Simulation summary

Within LAK with a full core hole on r2SCAN geometries, an O atom (neighbours Ga at 1.81 Å (which has 3 O), Ga at 1.91 Å (4 O), In at 2.22 Å (5 O); 3.14 Å from the defect) at an O vacancy (charge +2; the missing O was bonded to 1 In and 1 Ga; nearest metals In at 2.4 Å, Ga at 2.5 Å, In at 3.0 Å, Ga at 3.3 Å and Zn at 3.3 Å) in low-density amorphous InGaZnO4 (4.75 g/cm³) (1 eV broadening, energy scale calibrated to ZnO's measured peak) (remark: such values missed their lab check; a learned potential made the glass; includes a lasting rearrangement of the glass) is found to have a X-ray absorption onset E_onset at the O K edge (0.25 Mb criterion) of 531.75 eV, a normalized first moment of the O K-edge XAS spectrum over 528–548 eV of 538.44 eV, an O K-edge XAS peak position (1st of 4 peaks) of 533.9 eV, an energy of the 2nd of 4 peaks in the O K-edge XANES of 536.9 eV, a photon energy at the 3rd of 4 O K-edge absorption maxima of 538.5 eV and an O K-edge NEXAFS peak position (4th of 4) of 547.2 eV.